DFT results

Task: estimate the PBEsol result for YSc2AlN4 (space group I-4m2).
Answer: enthalpy of formation -1.65 eV per atom

Task: estimate the HSE06@PBE result for BiAuTe2O8 (space group P2).
Answer: calculated direct band gap 2.095 eV